- CrTiHf<sub>2</sub>N<sub>4</sub> (space group Pmm2), -1.6% biaxial strain in the (100) plane: HSE06 magnetic moment 0.35 μB per atom
- Ru2Co5Ni (space group I4/mmm): LDA magnetic moment 0.59 μB per atom
- Y3MoSe6 (space group R-3): PBEsol (remark: doubtful) magnetic moment 0.24 μB per atom
- AlCoRuNb (space group F-43m): MS-PBEl magnetic moment 0.25 μB per atom
- MnCo2PtNi4 (space group P4/mmm): vdW-DF-cx magnetic moment 1.07 μB per atom
- L12 GaFe<sub>3</sub> (space group Pm-3m), -0.75% uniaxial strain along [111]: PBEsol+SOC magnetic moment 1.71 μB per atom
- CrCu<sub>2</sub>Se<sub>4</sub> (space group Ama2): HSE06 magnetic moment 0.13 μB per atom
- Pb2MnNSb (space group P4/mmm), on the lattice of Pb2CaNSb: PBEsol magnetic moment 0.97 μB per atom
- MnIrCoAl (space group P42/mmc): HSE06 magnetic moment 1.23 μB per atom
- CoLaBa<sub>2</sub>O<sub>6</sub> (space group Fm-3m), +2% biaxial strain in the (001) plane: SCAN magnetic moment 0.20 μB per atom
- Rh5Fe (space group P4/mmm): PBEsol (remark: not the ground state) magnetic moment 0.40 μB per atom
- HoLiO<sub>2</sub> (space group R-3m): r2SCAN magnetic moment 1.00 μB per atom
- Au<sub>2</sub>Pt<sub>9</sub>Cr (space group P4/mmm), on the lattice of CrPt9Cu2: r2SCAN magnetic moment 0.28 μB per atom
- Na2AuCoO4 (space group Pm), at 4 GPa: r2SCAN magnetic moment 0.00 μB per atom
- triuranium octoxide (space group P-31m): PBEsol+U+SOC magnetic moment 0.10 μB per atom
- BaFeO2H (space group P4/mmm), spins 120° spiral: LDA magnetic moment 0.00 μB per atom
- Al<sub>4</sub>Co<sub>3</sub> (space group I4/mmm): HSE06 magnetic moment 0.51 μB per atom
- Pd<sub>3</sub>FeB<sub>4</sub> (space group Pmm2): PBEsol magnetic moment 0.15 μB per atom
- Fe<sub>3</sub>CrNb<sub>2</sub> (space group P6<sub>3</sub>/mmc): rMGGAC (remark: doubtful) magnetic moment 0.94 μB per atom
- InRh<sub>2</sub>Pu<sub>2</sub> (space group P4/mbm), +1.5% shear strain between [110] and [001]: PBEsol magnetic moment 1.96 μB per atom
- InMn<sub>4</sub>Zr (space group F-43m), spins parallel: HSE06 magnetic moment 2.19 μB per atom
- Mn<sub>2</sub>TiS<sub>6</sub> (space group C2/m): HSE06 magnetic moment 0.67 μB per atom
- FeNi5 (space group P4/mmm), +3% biaxial strain in the (001) plane: HSEsol magnetic moment 1.16 μB per atom
- Fe3Co2 (space group P-3m1), -4.5% biaxial strain in the (0001) plane, other dimensions held: PBEsol magnetic moment 2.19 μB per atom